Computed values

1. Cs2CuF4 [I4/mmm], on the lattice of Cs2AgF4: optB88-vdW net moment 0.00 μB/atom